| crystal | symmetry | system | method | remark | eigenvalue of the ¹³⁹La hyperfine interaction tensor with the smallest absolute value [MHz] | ¹³⁹La A-tensor principal component (intermediate in magnitude) [MHz] | largest-magnitude principal value of the ¹³⁹La hyperfine tensor [MHz] |
|---|---|---|---|---|---|---|---|
| monoclinic HfO2 | P21/c | C on O's site next to La on Hf's site, charge -2, spin 1/2, on the O site with 4 Hf at a mean 2.20 Å, about C1 symmetry, nucleus: La with 6 O at 2.25 to 2.46 Å and 1 C at 2.37 Å, part of the defect, 2.37 Å from the atom with the most spin | hybrid DFT (HSE06) | the isotropic part lacks core polarization | 259 | 260 | 474 |
| hexagonal La2O3 | P-3m1, #164 | fluorine at the oxygen position next to zirconium at the lanthanum position, charge -1, spin 1/2, on the O site with 6 La at a mean 2.73 Å, about C1 symmetry, nucleus: La with 7 O at 2.31 to 2.78 Å, 6.68 Å from the atom with the most spin | hybrid DFT (HSE06) | the cell is far too small for this state; the isotropic part lacks core polarization | 18.8 | 19.6 | 19.7 |
| α-Al2O3 | - | calcium at the aluminum position next to lanthanum at the aluminum position, charge 0, spin 1/2, about C1 symmetry, nucleus: La with 10 O at 2.14 to 2.99 Å, part of the defect, 4.09 Å from the atom with the most spin | hybrid DFT (HSE06) | the isotropic part lacks core polarization | 3.36 | 3.99 | 170 |
| HfZrO4 | Pc | La on Hf's site next to La on Zr's site, polar orthorhombic phase, Hf and Zr in alternate (001) planes, charge -1, spin 1/2, about C1 symmetry, nucleus: La with 8 O at 2.21 to 3.02 Å, part of the defect, 4.71 Å from the atom with the most spin | hybrid DFT (HSE06) | this charge is never the stable one; the defect's images may have set the spin's place; the isotropic part lacks core polarization | 13.7 | 13.8 | 58.9 |